Computed values

PBEsol+DMFT run on AlB2-type MnB2 finished: maximum long-time d-shell magnetic moment in the paramagnetic phase = 1.801 Bohr magnetons, highest instantaneous on-site magnetic moment of the d electrons = 2.491 Bohr magnetons
PBEsol+DMFT run on ZrVSi2O7 (C2, No. 5) finished: maximum long-time d-shell magnetic moment in the paramagnetic phase = 2.944 Bohr magnetons, highest instantaneous on-site magnetic moment of the d electrons = 3.008 Bohr magnetons
PBEsol+DMFT run on Co2ZnSn (Fm-3m, No. 225), +2.4% isotropic strain within the (110) plane finished: maximum long-time d-shell magnetic moment in the paramagnetic phase = 0.305 Bohr magnetons, highest instantaneous on-site magnetic moment of the d electrons = 1.373 Bohr magnetons, quasiparticle mass enhancement = 1.715
PBEsol+DMFT run on SrCr2Sb2 (P-3m1, No. 164) finished: maximum long-time d-shell magnetic moment in the paramagnetic phase = 4.133 Bohr magnetons, highest instantaneous on-site magnetic moment of the d electrons = 4.263 Bohr magnetons
PBEsol+DMFT run on MoAs (P-6m2), on the lattice of MoP finished: maximum long-time d-shell magnetic moment in the paramagnetic phase = 0.082 Bohr magnetons, highest instantaneous on-site magnetic moment of the d electrons = 1.721 Bohr magnetons, quasiparticle mass enhancement = 1.108
PBEsol+DMFT run on TaFeIrAl (F-43m, No. 216) finished: maximum long-time d-shell magnetic moment in the paramagnetic phase = 1.110 Bohr magnetons, highest instantaneous on-site magnetic moment of the d electrons = 1.907 Bohr magnetons, quasiparticle mass enhancement = 2.911
PBEsol+DMFT run on ScAgNiSn (F-43m, No. 216) finished: maximum long-time d-shell magnetic moment in the paramagnetic phase = 0.071 Bohr magnetons, highest instantaneous on-site magnetic moment of the d electrons = 0.952 Bohr magnetons, quasiparticle mass enhancement = 1.161
PBEsol+DMFT run on Sr2CuS3 (Immm, No. 71), fixed Ba2CuS3 cell finished: maximum long-time d-shell magnetic moment in the paramagnetic phase = 0.029 Bohr magnetons, highest instantaneous on-site magnetic moment of the d electrons = 0.472 Bohr magnetons, quasiparticle mass enhancement = 1.015
PBEsol+DMFT run on Ti4PtAg (P4/mmm) finished: maximum long-time d-shell magnetic moment in the paramagnetic phase = 0.109 Bohr magnetons, highest instantaneous on-site magnetic moment of the d electrons = 1.677 Bohr magnetons, quasiparticle mass enhancement = 1.149
PBEsol+DMFT run on Ti2WIn (P4/mmm, No. 123), +2% [110] uniaxial strain finished: maximum long-time d-shell magnetic moment in the paramagnetic phase = 0.084 Bohr magnetons, highest instantaneous on-site magnetic moment of the d electrons = 1.613 Bohr magnetons, quasiparticle mass enhancement = 1.115
PBEsol+DMFT run on fct CoPt, +1.2% [110] uniaxial strain finished: maximum long-time d-shell magnetic moment in the paramagnetic phase = 1.406 Bohr magnetons, highest instantaneous on-site magnetic moment of the d electrons = 1.849 Bohr magnetons, quasiparticle mass enhancement = 3.269
PBEsol+DMFT run on TiCu3 (Pm-3m, No. 221), fixed TiPd3 cell finished: maximum long-time d-shell magnetic moment in the paramagnetic phase = 0.981 Bohr magnetons, highest instantaneous on-site magnetic moment of the d electrons = 1.852 Bohr magnetons, quasiparticle mass enhancement = 1.605
PBEsol+DMFT run on Pt2NiCuAl2 (R3m, No. 160) finished: maximum long-time d-shell magnetic moment in the paramagnetic phase = 0.275 Bohr magnetons, highest instantaneous on-site magnetic moment of the d electrons = 1.027 Bohr magnetons, quasiparticle mass enhancement = 1.578
PBEsol+DMFT run on Y2Mn4SnSi3 (Amm2, No. 38) finished: maximum long-time d-shell magnetic moment in the paramagnetic phase = 2.340 Bohr magnetons, highest instantaneous on-site magnetic moment of the d electrons = 2.864 Bohr magnetons
PBEsol+DMFT run on CrPb3SeTe3 (R3m) finished: maximum long-time d-shell magnetic moment in the paramagnetic phase = 4.229 Bohr magnetons, highest instantaneous on-site magnetic moment of the d electrons = 4.327 Bohr magnetons
PBEsol+DMFT run on Mn2B (I4/mcm, No. 140) finished: maximum long-time d-shell magnetic moment in the paramagnetic phase = 0.352 Bohr magnetons, highest instantaneous on-site magnetic moment of the d electrons = 1.979 Bohr magnetons, quasiparticle mass enhancement = 1.473
PBEsol+DMFT run on PdPtNi2GeSi (P4mm, No. 99), -2.4% [110] uniaxial strain finished: maximum long-time d-shell magnetic moment in the paramagnetic phase = 0.016 Bohr magnetons, highest instantaneous on-site magnetic moment of the d electrons = 0.957 Bohr magnetons, quasiparticle mass enhancement = 1.102
PBEsol+DMFT run on GaTiO (P4/nmm, No. 129) finished: maximum long-time d-shell magnetic moment in the paramagnetic phase = 0.171 Bohr magnetons, highest instantaneous on-site magnetic moment of the d electrons = 1.567 Bohr magnetons, quasiparticle mass enhancement = 1.217
PBEsol+DMFT run on TiNb2GaC3 (R3m, No. 160) finished: maximum long-time d-shell magnetic moment in the paramagnetic phase = 0.170 Bohr magnetons, highest instantaneous on-site magnetic moment of the d electrons = 1.696 Bohr magnetons, quasiparticle mass enhancement = 1.121
PBEsol+DMFT run on 3R-MoTe2 (R3m, No. 160) finished: maximum long-time d-shell magnetic moment in the paramagnetic phase = 0.000 Bohr magnetons, highest instantaneous on-site magnetic moment of the d electrons = 1.785 Bohr magnetons
PBEsol+DMFT run on CoAl2 (Fm-3m, No. 225) finished: maximum long-time d-shell magnetic moment in the paramagnetic phase = 0.135 Bohr magnetons, highest instantaneous on-site magnetic moment of the d electrons = 1.305 Bohr magnetons, quasiparticle mass enhancement = 1.258
PBEsol+DMFT run on BaNi2P2 (I4/mmm, No. 139), +2.4% isotropic strain within the (001) plane finished: maximum long-time d-shell magnetic moment in the paramagnetic phase = 0.070 Bohr magnetons, highest instantaneous on-site magnetic moment of the d electrons = 1.004 Bohr magnetons, quasiparticle mass enhancement = 1.186
PBEsol+DMFT run on cubic MnZrF6 (Fm-3m), -0.5% biaxial strain in the (001) plane finished: maximum long-time d-shell magnetic moment in the paramagnetic phase = 4.913 Bohr magnetons, highest instantaneous on-site magnetic moment of the d electrons = 4.922 Bohr magnetons
PBEsol+DMFT run on CrGaV2O8 (C2/m, No. 12) finished: maximum long-time d-shell magnetic moment in the paramagnetic phase = 2.904 Bohr magnetons, highest instantaneous on-site magnetic moment of the d electrons = 3.058 Bohr magnetons